First-principles data

We ran HSE06 hybrid DFT on Mg2HgF6 (R3) and found that its calculated bandgap energy is 4.69 eV. We ran HSE06 hybrid DFT on In$_2$Se$_2$S (R$\bar{3}$m) and found that its calculated bandgap energy is 0.93 eV. When ordered NaCd$_{0.5}$Zn$_{0.5}$Sb (Pmc2$_1$) is calculated with DFT (PBE), the calculated bandgap energy is 0.07 eV. When ZnMn$_2$F$_6$ (C2/m) is calculated with r2SCAN meta-GGA, the calculated bandgap energy is 2.30 eV. When KAlTiO$_4$ (P6$_3$) is calculated with HSE06 hybrid DFT, the calculated bandgap energy is 6.01 eV. We ran HSEsol on HfIBr2 (Pm) and found that its calculated bandgap energy is 0.77 eV. When Li$_3$RhO$_3$ (P1) is calculated with HSE06 hybrid DFT, the calculated bandgap energy is 3.55 eV. We ran r²SCAN+rVV10 on RbLuMg3Se5 (P63mc) and found that its calculated bandgap energy is 2.71 eV.